Task: estimate the r2SCAN meta-GGA result for a Ga_Mg center in magnesium carbodiimide (space group R-3m) (6.25% Ga).
Answer: calculated max. energy gap near E_F 2.548 eV and calculated ε(lowest unoccupied) − ε(highest occupied) 0.387 eV